DFT results

HSE06 run on hexagonal lanthanum oxide, germanium–vacancy complex (Ge(La)–V(La)), charge -1, spin 1/2, about C1 symmetry, nucleus: La with 7 O at 2.33 to 2.73 Å, 2.59 Å from the atom with the most spin (remark: this charge is never the stable one; the isotropic part lacks core polarization) finished: ¹³⁹La Fermi contact hyperfine coupling = 7.90 MHz, b(¹³⁹La) (A∥ = a_iso + 2b) = 24.8 MHz
PBEsol on HSE06 geometries run on HfZrO₄ (HZO) (space group No. 7), lanthanum–scandium complex (La(Hf)–Sc(Hf)), polar orthorhombic phase, Hf and Zr in alternate (001) planes, charge -1, spin 1/2, about C1 symmetry, nucleus: La with 8 O at 2.30 to 2.94 Å, part of the defect, 2.31 Å from the atom with the most spin (remark: this charge is never the stable one; the isotropic part lacks core polarization) finished: ¹³⁹La Fermi contact hyperfine coupling = 90.5 MHz, b(¹³⁹La) (A∥ = a_iso + 2b) = 50.8 MHz
HSE06 run on monoclinic hafnium oxide, carbon–lanthanum complex (C(O)–La(Hf)), charge 0, spin 1/2, on the O site with 4 Hf at a mean 2.20 Å, about C1 symmetry, nucleus: La with 6 O at 2.24 to 2.45 Å and 1 C at 2.56 Å, part of the defect, 2.56 Å from the atom with the most spin (remark: the isotropic part lacks core polarization) finished: ¹³⁹La Fermi contact hyperfine coupling = 5.36 MHz, b(¹³⁹La) (A∥ = a_iso + 2b) = 18.6 MHz